| Formula | Symmetry | Functional | Calculated minimum direct energy gap [eV] |
|---|---|---|---|
| ordered Na₀.₅K₀.₅Cl | R3̄m | HSE12s | 6.486 |